Crystal, Symmetry, System, Method, Remark, Result
a-In–Ga–Zn–O with cation ratio In:Ga:Zn = 4:1:1, -, "O atom (bonded to 3 In and 1 Ga; 2.69 Å from the defect) at an O vacancy holding two H (charge 0; as two H on metals; the missing O was bonded to 3 In; nearest metals In at 2.1 Å, In at 2.2 Å, In at 2.2 Å, In at 3.0 Å and In at 3.4 Å)", LAK on r²SCAN geometries, such values missed their lab check; a learned potential made the glass, ¹⁷O NMR quadrupolar coupling parameter C_Q -2.57 MHz
Hf-site Ga near the a-HfO2/a-InGaZn4O7 interface, -, "a-HfO2 side, 1.0 Å from interface 1, site with 7 O nearest neighbors", DFT (r2SCAN), one site in one model; includes a wider rearrangement of the stack; involves a charge at which the stack's own anions bond to each other; not converged with the cell's size; the same calculation in HSE06 missed its lab check, "Hubbard U of the defect level, U_eff, with q = 0 as the middle charge state -1.26 eV"
OH-terminated α-cristobalite SiO2(101) with 4.9 single Si-OH groups per nm², -, "band of the antisymmetric Si-C stretch of CH3 bonded to Si (mixed with the rock of CH3 bonded to Si; skeletal bend at Si bonded to two C and two O; one mode per cell) at the reacting site after the step O-H* + SiMe3(OMe) → O-SiMe2(OMe)* + CH4, in-plane cell area of 1.6 nm²", r²SCAN+rVV10, not checked against measurements; the product may have lower forms, infrared intensity per cell for polarization perpendicular to the surface 6.9 km/mol
HfZrO4, Pc, "W on Hf's site, polar orthorhombic phase, Hf and Zr in alternate (001) planes, charge +1, spin 1/2, about C1 symmetry, nucleus: Zr with 7 O at 2.03 to 2.28 Å, 3.49 Å from the atom with the most spin", hybrid DFT (HSE06), hardly checked against measurements for such a metal; the isotropic part is numerically unsure by about 3 MHz; the isotropic part lacks core polarization, isotropic ⁹¹Zr HFCC -8.34 MHz
Al diffusion along the Σ13 (431)[-111] symmetric tilt grain boundary in fcc Cu, -, -, RPBE, the same calculation in r2SCAN missed its lab check; may depend on the cell's width, Em of the Al interstitial/interstitialcy along [-111] 1.25 eV; Em of the Al interstitial/interstitialcy along [2-57] 1.25 eV
Si-N cleavage by aqueous HF/HCl in a Si(CH2SiH3)(OH)2-NHSiH3 cluster representing SiCN, -, "with 3 extra water molecules treated explicitly, 1 mol L⁻¹ preassembled etchant, via an associative pathway", PBE0-D3(BJ)/SMD//B3LYP-D4, this method missed its lab check; ωB97M-V's Si-N barriers are far below those from measured etch rates, Gibbs free energy barrier at 25 °C (largest rise from the reactants or any preceding minimum) 32.0 kJ mol⁻¹; per-bond log10 TST rate (rate in s⁻¹) for 1 M preassociated etchant at T = 25 °C 7.2
w-aluminum nitride, -, "N vacancy defect next to a substitutional Y impurity at the Al site, charge 0, spin 1/2, about Cs symmetry, nucleus: Al with 4 N at 1.88 to 1.93 Å, 4.78 Å from the atom with the most spin", r²SCAN on HSE06 geometries, -, ²⁷Al quadrupolar coupling constant 3.85 MHz; site spin magnetisation (Voronoi-cell integration) 0.007 electrons
the gas-phase protolysis Nb(N(CH3)2)5 + N2H4 → Nb(N(CH3)2)4(NH2NH) + HN(CH3)2, -, -, transition-state theory with Eckart tunneling on ωB97M-V//ωB97X-D3(BJ), this method missed its lab check on rates, log10(k∞/cm³ molecule⁻¹ s⁻¹) at 100 °C -20.2; log10(k∞/cm³ molecule⁻¹ s⁻¹) at 200 °C -19.3; log10(k∞/cm³ molecule⁻¹ s⁻¹) at 300 °C -18.7; log10(k∞/cm³ molecule⁻¹ s⁻¹) at 400 °C -18.2
amorphous HfO2 bearing 6.7 fluorine atoms per square nanometer, -, "surface Hf atom (bonded to 3 F and 3 O, and to Cl of the adsorbate; 2.6 Å below the adsorbate-free surface's top heavy atom) beside intact adsorbed TiCl4, areal coverage of 0.84 per square nanometer", r²SCAN ΔSCF on r²SCAN+rVV10 geometries, "its lab check passed, but had no case like this; one small patch, and a learned potential made the glass; the surface is metastable, as it has a lower form; its calibration, in a metal, may not carry over; a bond of the surface opens; less sure for a transition metal in a compound", "Hf 4f7/2 core ionization energy (relative to the vacuum level of the surface with no adsorbate, calibrated using one experimental peak) 22.25 eV"
Mo(CH2CHCHCH2)2···CH3CH2I precursor complex on the gas-phase oxidative-addition pathway to Mo(CH2CHCHCH2)2(C2H5)I, -, multiplicity = 3, PW6B95-D3(BJ)//ωB97X-D3(BJ), not checked against measurements, H − H(separated reactants) at 298 K -56.3 kJ mol⁻¹
monoclinic zirconium dioxide, #14, "substitutional N impurity at the O site next to a substitutional Ga impurity at the Zr site, charge +3, spin 1/2, on the O site with 3 Zr at a mean 2.09 Å, about C1 symmetry, nucleus: Zr with 7 O at 2.03 to 2.43 Å, 3.44 Å from the atom with the most spin", DD-PBE0 on HSE06 geometries, the isotropic part is numerically unsure by about 3 MHz; the isotropic part lacks core polarization, isotropic ⁹¹Zr HFCC -4.06 MHz
the reaction CH3OH* → CH2OH* + H* on Ir(111) precovered with 2.5 Me-amd per nm², -, "1.61 nm² cell, Me-amd: N,N'-dimethylacetamidinate", RPBE//rev-vdW-DF2, it binds differently on the clean surface; the clean surface's cell may differ in width, "transition-state destabilization relative to the clean surface, both energies referenced to the gas (positive = less stable) 0.45 eV"
LaCl3(10-10), -, "reaction La* + 3 Cl* + 3 HI(g) → La vacancy + LaI3(g) + 3 HCl(g) at a top La atom (originally bonded to 8 Cl), 1.96 nm² cell", r²SCAN+rVV10, this method missed its lab check on which materials etch, overall reaction energy per atom removed 5.00 eV
"initially bare TiN(100), then modified (N replaced by 3 Cl: 2.8 per nm²)", -, "recoil ejection of TiCl4 from the surface, kick along the outward normal to the group TiCl4 as a whole with ligands that it shared with its neighbours, which has 1 Ti-N and 4 Cl-Ti bonds to the surface and whose Ti lies 0.48 Å below the highest atom, 0.71 nm² cell at 0 K, one trajectory after a recoil of 8.415 eV", r²SCAN molecular dynamics, -, vertical displacement of TiCl4 at 19.22 fs 0.530 angstrom; vertical displacement of TiCl4 at 41.68 fs 1.04 angstrom; vertical displacement of TiCl4 at 66.94 fs 1.51 angstrom; vertical displacement of TiCl4 at 100.62 fs 2.01 angstrom; vertical displacement of TiCl4 at 139.92 fs 2.51 angstrom
reconstructed clean C54-TiSi2(001) after adsorption of 0.6 O per nm², -, "removal of one surface atom as Ti(g), surface area of 1.57 nm² per cell", rev-vdW-DF2//r²SCAN+rVV10, "not checked against measurements; a rebuilt layer, which a real surface needn't reach; an upper bound", "ΔE_rem (minimum over sites found, any ligands supplied by the surface) 7.51 eV"
otherwise hydrogen-terminated Si(001) 2x1 surface with rebonded SB-type steps, -, "reaction SiH3Cl(g) → SiH2Cl* + H* (dissociative adsorption) at the two atoms of the upper terrace's last dimer (bare Si and bare Si), A = 4.73 nm² per surface cell", transition-state theory on RPBE//r²SCAN+rVV10, r2SCAN+rVV10 missed its lab check on barriers, "log rate (base 10, s⁻¹ per free site) with the gas at 1 Torr as the initial state, at 400 °C -1.7; log rate (base 10, s⁻¹ per free site) with the gas at 1 Torr as the initial state, at 600 °C -0.9; log rate (base 10, s⁻¹ per free site) with the gas at 1 Torr as the initial state, at 800 °C -0.3; log rate (base 10, s⁻¹ per free site) with the gas at 1 Torr as the initial state, at 1000 °C 0.1"
aqueous cleavage of the Si-H bond of SiH2(CH3)-H (a cluster model of hydrogen-rich SiC or SiCO) by F⁻, -, "explicit solvation by 3 further H2O, 1 mol dm⁻³ etchant, by an associative mechanism", DLPNO-CCSD(T)/CBS//B3LYP-D4 plus ωB97M-V/SMD solvation, this method missed its lab check; the change with temperature is unreliable, log10 of the pseudo-first-order Eyring rate constant per bond in s⁻¹ at 80 °C and 1 mol/L etchant -5.7
pristine TaC(100) surface, -, "etch step SF6(g) → 2 F (each on 1 Ta) + SF4 (on 1 Ta), where the SF4 is held only through its F, with no bond from its S to the surface (SF6 breaking its S-F bond), surface area of 1.29 nm² per cell", r²SCAN+rVV10, -, "zero-point energy correction to the reaction energy, from separated reactants to product -0.11 eV"
gas-phase dissociation PtCl2(tmeda)⁻ (in loosely held pieces) → PtCl(tmeda)⁻ (rearranged) + Cl, -, tmeda: tetramethylethylenediamine, ωB97M-V//ωB97X-D3(BJ), not checked against measurements, 0 K dissociation energy 3.69 eV
decomposition of adsorbed CH3CH to adsorbed CH3 and adsorbed CH on Al/Ru-terminated RuAl(110), -, -, harmonic transition-state theory on RPBE//rev-vdW-DF2, -, "log10(k1/s⁻¹), forward step, T = 200 °C 3.8; log10(k1/s⁻¹), forward step, T = 300 °C 5.5; log10(k1/s⁻¹), forward step, T = 400 °C 6.8; log₁₀(k_−1/s⁻¹), reverse step, per site with θ = 1 for each reacting adsorbate, T = 300 °C 2.5"
a-In–Ga–Zn–O with cation ratio In:Ga:Zn = 1:4:1, -, "Ga atom (bonded to 5 O; to 6 O without the defect; 2.36 Å from the defect) at an O vacancy (charge 0; the missing O was bonded to 1 In, 1 Ga and 2 Zn; nearest metals Zn at 1.7 Å, In at 1.7 Å, Zn at 1.8 Å, Ga at 2.4 Å and Ga at 3.6 Å)", HSE06 on r²SCAN geometries, such values missed their lab check; a learned potential made the glass, C_Q(⁷¹Ga) -13.8 MHz
vanadium nitride, #187, "vacancy-mediated Zn diffusion, on the V sublattice, in a pair with one V vacancy", DFT (r2SCAN), not checked against measurements; a structure wasn't relaxed in its final electronic state; activation energies built on it missed their lab check, "migration energy in the (001) plane 2.54 eV; Em (3D), upper bound 3.11 eV; highest saddle-point energy for solute jumps, relative to the most stable solute–vacancy pair 1.06 eV"
"lone tantalum (Ta) atom on free-standing pristine monolayer h-BN, lattice stretched 2% in both in-plane directions", -, -, HSE06+rVV10 on r²SCAN+rVV10 geometries, the same calculation in r2SCAN+rVV10 missed its lab check, depth of the deepest binding site below the free-atom energy (positive if bound) 0.82 eV; ETS − E_free atom for penetration through the sheet 2.99 eV
θ-aluminum oxide, -, "interstitial H next to a substitutional Mg impurity at the Al site, charge +1, spin 1/2, on the Al site with 6 O at a mean 1.93 Å, about C1 symmetry, nucleus: O with 2 Al at 1.73 Å and 1 Mg at 1.94 Å, 2.82 Å from the atom with the most spin", hybrid DFT (HSE06), "HSE06, which gave the structure, may spread the hole too far", isotropic hyperfine parameter a for ¹⁷O -4.78 MHz; ¹⁷O anisotropic HFCC A_aniso (A∥ = A_iso + 2A_aniso) -5.27 MHz; ¹⁷O quadrupole coupling constant 3.23 MHz; asymmetry parameter η 0.20; site spin magnetisation (Voronoi-cell integration) 0.028 electrons; s-projected spin magnetization within the atom's PAW sphere 0.001 electrons